We ran DFT-PBEsol on Ga5As4Sb (Cm) and found that its shortest distance between two atoms is 2.446 Å. When Pd2LaSb2 (P4/nmm, tetragonal) is calculated with WC, the density of states within about 0.4 eV of the Fermi level is 0.403 states/eV per atom. When the (11-20) facet of AlScO3 (R3c, rhombohedral) (10.1 Å thick layer) is calculated with DFT (LDA), the surface energy is 1.8 J/m2. When neutral Sb_i in Ge2SbAsTe5 (P3m1, trigonal) (36-atom supercell, elemental reference states) is calculated with SevenNet-0 (machine-learned potential) (remark: doubtful: it includes the strain energy of another functional's geometry), the formation energy is 1.1 eV. When a nanosheet of In4Te2SeS (Cm, monoclinic) (N = 2 layers) is calculated with r²SCAN+D3(BJ), the cleavage energy is 0.3 J/m2. We ran DFT-PBEsol on the (100) surface of Fe4Co (C2/m) (6.9 Å film) (remark: doubtful) and found that its mean distance to the nearest neighbour is 2.330 Å, its distance between the film's outermost nuclei is 6.033 Å and its shortest distance between two atoms is 2.293 Å. When Zn4HgSeS2Te2 (R3m, rhombohedral) is calculated with PET-OMAD-S (machine-learned potential), the volume is 24 Å³/atom. We ran DFT-r2SCAN on the (001) facet of ZrO2 (Pnma, orthorhombic) (9.7 Å thick layer) and found that its electron affinity is 1.9 eV. In the lab, ZrO2 (phase not stated) shows an electron affinity of 2.4 eV. We ran EAM (force field) on Ni3Cu (C2/m) and found that its volume is 11 Å³/atom. When neutral Va_Sc in ZrSc2SrO6 (Pmc21, orthorhombic) (simulation box of 40 atoms) is calculated with r²SCAN+rVV10, the net spin moment of the cell is 3 μB and the largest spin moment on one atom is 0.675 μB. When the (001) facet of FeB-type HfSi (10.4 Å thick layer) is calculated with WC, the work function is 4.2 eV. We ran SevenNet-l3i5 (machine-learned potential) on Sn2TiSiO8 (P3m1, trigonal) and found that its formation energy is -2.1 eV/atom. We ran DFT-r2SCAN on Si_P (4-fold site) in γ-P3N5 (Imm2, orthorhombic) (1 in every 12 substituted) (remark: doubtful) and found that its substitution energy is 0.6 eV. When Mo_Nb in ferroelectric NbLiO3 (1 in every 8 substituted) is calculated with DFT-PBEsol, the theoretical widest gap near the Fermi level is 2.534 eV and the theoretical gap between filled and empty levels is 0.000 eV. In the lab, undoped NbLiO3 (R3c) shows an optical gap of 3.8 eV (optical absorption). When the (010) facet of SnPb5Se6 (C2/m, monoclinic) (6.4 Å thick layer) is calculated with PBE+rVV10L (remark: doubtful: the k-mesh, or the interpolation on it, may be too coarse), the work function is 4.0 eV. We ran DFT-r2SCAN on the (100) facet of NbTiO4 (Cmmm, orthorhombic) (10.0 Å thick layer) (remark: doubtful: it includes the strain energy of another functional's geometry) and found that its surface energy is 1.0 J/m2.